With PBE, we obtain for AgCuAl2 (P-6m2) an electronic density of states near the Fermi level (within about 0.2 eV) of 0.268 states/eV per atom, an avg. Fermi velocity vF of 8.690 10⁵ m/s, a Drude ħω_p (rms average over x, y and z) of 6.561 eV, a Drude plasma frequency for light polarized in the basal plane of 6.545 eV, an ωp ∥ c of 6.593 eV and a (ρλ)_avg over directions of 12.36 10⁻¹⁶ Ω m².